Computed values

## breithauptite (NiSb) (space group P63/mmc)
r²SCAN results
density of states N(E) averaged over approximately EF ± 0.2 eV: 0.442 states/eV per atom
mean Fermi velocity ⟨vF⟩: 6.623 10⁵ m/s

## WHf4C5 (space group R-3m)
LDA results
density of states N(E) averaged over approximately EF ± 0.2 eV: 0.206 states/eV per atom